Computed values

[PBEsol] Br4 Ca1 Cl2 Li2 Mg1 (space group P1, No. 1): bulk modulus K = 28 GPa
[PBEsol] Cu1 Sc1 Si1 (space group P63/mmc, No. 194): bulk modulus K = 115 GPa
[MACE-MPA-0 (machine-learned potential)] K2 Mg1 S4 Sn1 (space group I-42m, No. 121): bulk modulus K = 26 GPa
[MACE-MPA-0 (machine-learned potential)] Cd1 Ga2 O6 Si1 (space group R3, No. 146): bulk modulus K = 178 GPa
[HSE06] BaZn3Al (space group I4mm): bulk modulus K = 44 GPa
[PBEsol] Au1 Ge1 La2 (space group Fm-3m, No. 225): bulk modulus K = 70 GPa
[HSE06] In2 Mg1 N4 Sn1 (space group I-42m, No. 121): bulk modulus K = 140 GPa
[BEEF-vdW] K1 S2 Sc1 (space group P-3m1, No. 164): bulk modulus K = 47 GPa